Computed values

We ran DFT (PBEsol) on orthorhombic Nb6Mo5Pt(001) surface in Immm (20.3 Å thick) and found that its surface energy is 3.10 J/m^2. We ran OFR2 on Ta5VC3 in P3m1 and found that its DOS within ~0.4 eV of EF is 0.331 states/eV per atom.